InSr4Zn, slab cut parallel to the (110) plane, ~8 Å thick, outermost In replaced by Cd; r2SCAN; work function: 2.71 eV
(001)-oriented γ-MnO2 surface (C2/m, no. 12), slab thickness = 6.0 Å; LDA (remark: not the ground state); work function: 6.91 eV; vs experiment: MnO2 (β, P42/mnm): work function = 5.38 eV (pyrolytic, n-type, high vacuum after heat treatment)
(101)-oriented AlAu2Pd2 surface (I4/mmm, no. 139), slab thickness = 8.6 Å; PBEsol; work function: 4.64 eV
(101)-oriented CGaTi3 surface (P4/mbm, no. 127), slab thickness = 11.8 Å; HSE06; work function: 3.33 eV
(10-10)-oriented Ge2Mn3SiZr3 surface (P-62m, no. 189), slab thickness = 11.3 Å; r2SCAN (remark: doubtful); work function: 3.52 eV
(110)-oriented InPd2Zn surface (Fm-3m, no. 225), slab thickness = 6.7 Å; r2SCAN+D3(BJ); work function: 4.61 eV
WMn2Ga (Fm-3m), (110) surface, 8.3 Å film; LDA; work function: 5.05 eV
Ag2Cu3, slab cut parallel to the (101) plane, ~8 Å thick, outermost Ag replaced by Ir; HSE12; work function: 4.76 eV
(101)-oriented As4CaCu8 surface (I4/m, no. 87), slab thickness = 10.7 Å; optPBE-vdW; work function: 4.98 eV
(100)-oriented CaGa3Ir surface (I4mm, no. 107), slab thickness = 4.2 Å; r2SCAN+SOC; work function: 3.42 eV
(100)-oriented CaRhSi surface (P4/nmm, no. 129), slab thickness = 8.2 Å; HSE06 (remark: doubtful); work function: 3.47 eV
(101)-oriented PScTi surface (P4/nmm, no. 129), slab thickness = 13.1 Å; r2SCAN; work function: 3.12 eV
NbNi2 (P63/mmc), (10-10) surface, 4.1 Å film; r2SCAN; work function: 4.14 eV
(100)-oriented B3W2 surface (Imm2, no. 44), slab thickness = 12.1 Å; MS-PBEl; work function: 4.90 eV
HfTaNb2S8, N substituting for S (next to 2 Nb and 1 Ta) in a sheet, 1 in 24; HSE06 (remark: doubtful); work function: 5.50 eV
(10-10)-oriented CaSb surface (P63/mmc, no. 194), slab thickness = 12.3 Å; r2SCAN (remark: doubtful: the cells may differ in a second way, such as a distortion that only some of them made, so their differences needn't come from the stated change); work function: 3.12 eV